{"formula": "Mg2PdGa3", "sg": "P6_3/mmc", "xc": "r²SCAN+rVV10", "N(E) within ~0.4 eV of EF [states/eV per atom]": 0.239}
{"formula": "Ba3ScSn2O9", "sg": "P-3m1", "case": "Ge replacing Sn, 1 of 6 replaced", "xc": "r²SCAN+D3(BJ)-ATM", "N(E) within ~0.4 eV of EF [states/eV per atom]": 0.591}
{"formula": "V7Sn", "sg": "I4/mmm", "case": "Cr replacing vanadium (8-fold site), 1 of 28 replaced", "xc": "SCAN+rVV10", "N(E) within ~0.4 eV of EF [states/eV per atom]": 1.090}
{"formula": "TiCu7Al5", "sg": "C2", "case": "neutral Cu vacancy (site 3 of 3), 26-atom cell", "xc": "DFT (LDA)", "N(E) within ~0.4 eV of EF [states/eV per atom]": 0.413}